WC gives Na2ScSbSe2S2 [P2/m] an E_f of -1.2 eV/atom.
r2SCAN+D3(BJ) gives a neutral nitrogen vacancy defect (VN) (site 3 of 5) in Nb6WC2N5 [P1] (28-atom supercell, elemental reference states) (remark: doubtful: it includes the strain energy of another functional's geometry) a defect formation enthalpy ΔHf of 4.4 eV.
r2SCAN meta-GGA predicts that the (010) surface of InGaAl3Sb5 [Imm2] (8.8 Å film) has a surface energy γ of 0.6 J m-2.
HSE06 hybrid DFT predicts that the (10-10) surface of W-Ni compound WNi2 [P6/mmm] (film 3.5 angstroms in thickness) has a D(E) averaged from about 0.2 eV below to about 0.2 eV above EF of 0.568 states/eV per atom, a spin polarisation of the electronic states near the Fermi level of -41.82 % and a largest on-site spin moment of 0.847 μB.
DFT (PBEsol) gives germanium-site phosphorus (PGe) (site 4 of 12) in ordered Sn0.25Ge0.75 [Cm] (sublattice concentration 1/36) a D(E) averaged from about 0.4 eV below to about 0.4 eV above EF of 0.133 states/eV per atom.
r2SCAN meta-GGA gives the (0001) surface of scandium nickel silicide Sc2Ni6Si [P-3m1] (film 21.2 angstroms in thickness) a D(E) averaged from about 0.2 eV below to about 0.2 eV above EF of 0.482 states/eV per atom.
HSE06 hybrid DFT gives LiNbO3-type magnesium metastannate a unit cell dimension a of 5.231 angstrom, a c-axis length of 14.03 angstrom, a mass per unit volume of 5.724 g/cm³, a ⟨dNN⟩ of 2.031 angstrom and a minimum nearest-neighbour distance of 2.030 angstrom.
r2SCAN meta-GGA gives a neutral aluminum-on-copper antisite defect (AlCu) in Ba-Pd-Cu-Al compound Ba2PdCuAl6 [R-3m] (40-site supercell) a D(E) averaged from about 0.4 eV below to about 0.4 eV above EF of 0.283 states/eV per atom.
WC predicts that the barium gallium germanide Ba4GaGe7 [P-6m2] has a V/N of 27 Å^3/atom.
DFT (PBEsol) predicts that iridium-site nickel (NiIr) (next to 2 In and 10 Ir) in Ir-In compound Ir8In [I4/mmm] (sublattice concentration 1/24) has a D(E) averaged from about 0.4 eV below to about 0.4 eV above EF of 1.143 states/eV per atom.
PET-OMAD-S (machine-learned potential) predicts that ordered In0.8Al0.2P [I-4m2] has an E_f of -0.3 eV/atom.
DFT-LDA gives the (0001) surface of Ti-Pt-Zn compound Ti2Pt3Zn2 [R-3m] (film 13.2 angstroms in thickness) (remark: doubtful: it includes the strain energy of another functional's geometry) a surface energy γ of 1.1 J m-2.
DFT (PBEsol) gives a neutral gold-on-platinum antisite defect (AuPt) in Pt-Au compound PtAu [P4/nmm] (supercell of 36 atoms, under gold-rich conditions) a defect formation enthalpy ΔHf of 0.1 eV.
r2SCAN meta-GGA gives nickel-site cobalt (CoNi) in CuAu-type NiPt (sublattice concentration 1/16) a D(E) averaged from about 0.4 eV below to about 0.4 eV above EF of 1.014 states/eV per atom, a spin polarisation of the electronic states near the Fermi level of -60.01 %, a net magnetic moment of the simulation cell (spin only) of 22.24 μB and a largest on-site spin moment of 2.232 μB.
optB88-vdW gives the (11-20) surface of magnesium cadmium zinc telluride Mg2CdZnTe4 [R3m] (film 6.7 angstroms in thickness) a calculated lowest direct bandgap of 2.125 eV.
AM05 gives a neutral Cu-on-Si antisite in SrCuGaSi2 [I-4m2] (25-atom cell, from the pure elements) (remark: doubtful: it includes the strain energy of another functional's geometry) a defect formation enthalpy ΔHf of 0.1 eV.
r2SCAN meta-GGA predicts that ordered GaP0.5Sb0.5 (110) [I-42d] (film 12.3 angstroms in thickness) has a VBM depth below vacuum of 5.1 eV.
r2SCAN+rVV10 gives the manganese cobalt germanide MnCoGe [Pnma] a net spin moment of 1.3 μB per atom. Experimentally, it has a saturation moment per atom of 1.38 μB (TiNiSi type).
BEEF-vdW gives the (10-10) surface of magnesia (MgO) [P63mc] (film 11.3 angstroms in thickness) a surface energy γ of 1.5 J m-2. As measured, MgO (phase not stated) has a surface energy of 1.2 J/m² (single crystal, effective cleavage initiation energy, approximate mean, precracked and tested at 77 K, double-cantilever beam cleavage).
r2SCAN+SOC gives Hf substituting for Zr in ZrAgCu [P-6m2] (1 in 12) a D(E) averaged from about 0.4 eV below to about 0.4 eV above EF of 0.617 states/eV per atom.
rMS-RPBEl gives a neutral nitrogen interstitial (N_i) in Zr-Ru-Au compound ZrRuAu2 [P4/mmm] (32-site supercell) a D(E) averaged from about 0.4 eV below to about 0.4 eV above EF of 0.320 states/eV per atom.
HSE06 hybrid DFT gives antimony-site phosphorus (PSb) (site 2 of 3) in ordered In0.4Al0.6Sb [I-4m2] (sublattice concentration 1/15) a calculated largest gap near EF of 1.367 eV and a calculated occupied-unoccupied gap of 1.367 eV.
AM05 predicts that the silver copper fluoride AgCuF3 [Pnma] has a net spin moment of 0.0 μB per atom.
DFT (PBEsol) gives titanium-site cadmium (CdTi) in K2NiF4-type strontium orthotitanate (sublattice concentration 1/5) a net magnetic moment of the simulation cell (spin only) of 2 μB and a largest on-site spin moment of 0.292 μB.